crystal, theory, stiffness coefficient c44 [GPa], stiffness coefficient c55 [GPa], stiffness coefficient c66 [GPa]
wurtzite-stannite Cu2CdSiS4, r²SCAN, 25.9, 27.3, 28.5